First-principles data

| Compound | Space group | System | Theory | Remark | Result |
|---|---|---|---|---|---|
| clean (-111)-oriented monoclinic ZrO2 surface | - | C atom (bonded to 2 H, O and C) of intact adsorbed EtOH, adsorption density 0.75 nm⁻² | r²SCAN on r²SCAN+rVV10 geometries | - | ground-state Bader charge of C 0.51 e; q_Bader(C) with the core hole (hole charge included) -0.57 e; adsorbate Bader electron gain in the core-hole state (overstates charge transfer) 0.15 |
| the gas-phase dissociation nBuSH → nPr + CH2SH | - | parent molecule: 1-butanethiol | CCSD(T)//ωB97X-D3(BJ) | not checked against measurements | dissociation energy at 0 K 3.51 eV |
| Ir | Fm-3m | in uniaxial strain normal to (111), lateral lattice held | r2SCAN | - | elastic strain energy per atom under a tensile strain of 1.2% 4.7 meV atom⁻¹; elastic strain energy per atom under a tensile strain of 3% 27.3 meV atom⁻¹; elastic strain energy per atom under a tensile strain of 6% 99.4 meV atom⁻¹ |
| wurtzite AlN | #186 | aluminum self-interstitial, lowest-energy structure taken separately for each charge | HSE06 | not checked against measurements | minimum eigenvalue of the elastic dipole tensor P(q = +1), electron chemical potential at the VBM (positive for a defect that expands the host) 7.4 eV; intermediate principal double-force moment of the defect (elastic dipole, positive = expansive), charge +1, Fermi level at the top of the valence band 16.0 eV; largest principal value of the elastic dipole tensor in charge state +1 with the Fermi level at the VBM (positive for lattice expansion) 42.1 eV |